| Compound | Symmetry | Method | Remark | ω_max(Γ) [cm-1] |
|---|---|---|---|---|
| Mg4ZnO5 | I4/mmm | MACE-MPA-0+D3(BJ) (machine-learned potential) | without LO-TO splitting | 577 |
| Ga₂Al₃As₄Sb | R3m, #160 | PET-OMat-S (machine-learned potential) | without LO-TO splitting | 360 |
| ordered Sn₀.₅Ge₀.₂₅Si₀.₂₅ | R3m, #160 | GGA-PBEsol | without LO-TO splitting | 323 |
| ordered TiSi₀.₅Ge₀.₅ | C2/m, #12 | GGA-PBEsol | without LO-TO splitting | 375 |
| Ga2Al3As2Sb3 | Cm | GGA-PBE | without LO-TO splitting | 330 |
| TiPdSi₂ | P2₁/m, #11 | PET-OMat-S (machine-learned potential) | without LO-TO splitting | 457 |
| InGaAlP₃ | Imm2, #44 | GGA-PBEsol | without LO-TO splitting | 426 |
| Sn5Sb | Cm | MACE-MPA-0 (machine-learned potential) | without LO-TO splitting | 114 |
| Ti3Sn2Sb2 | C2/m | SevenNet-l3i5 (machine-learned potential) | without LO-TO splitting | 234 |
| TaSnSe₄ | P2/m, #10 | LDA | without LO-TO splitting | 220 |
| WMoIn₂As₂ | C2/m, #12 | PET-OMat-S (machine-learned potential) | without LO-TO splitting | 209 |
| PdNiBi₂ | P3̄m1, #164 | GGA-PBEsol | without LO-TO splitting | 194 |
| Ti₃Cr₂N₅ | C2/m, #12 | PET-OMat-S (machine-learned potential) | without LO-TO splitting | 590 |
| La₂MnGa₆ | Fm3̄m, #225 | MACE-MPA-0 (machine-learned potential) | without LO-TO splitting | 196 |
| TaNbAsP | Imm2, #44 | GGA-PBEsol | without LO-TO splitting | 382 |
| PdAgCuIn | P3m1, #156 | PET-OMat-S (machine-learned potential) | without LO-TO splitting | 201 |
| ZrTiSiGe | P21/m | PET-MAD-S 1.6 (machine-learned potential) | without LO-TO splitting | 354 |
| NiCu₄ | C2/m, #12 | MACE-MPA-0 (machine-learned potential) | without LO-TO splitting | 232 |
| ordered Cd₀.₂Zn₀.₈Te | R3m, #160 | PET-OMAD-S (machine-learned potential) | without LO-TO splitting | 198 |
| WMoGeSi₃ | Amm2, #38 | GGA-PBE | without LO-TO splitting | 403 |
| Ga₂AlP₂As | Imm2, #44 | GGA-PBEsol | without LO-TO splitting | 423 |
| Hf₃TiCN₃ | P4mm, #99 | PET-OMAD-S (machine-learned potential) | without LO-TO splitting | 638 |
| TiNb₂MoN₄ | P6̄m2, #187 | PET-MAD-S 1.6 (machine-learned potential) | without LO-TO splitting | 606 |
| AgCuNiSn | F4̄3m, #216 | GGA-PBE | without LO-TO splitting | 173 |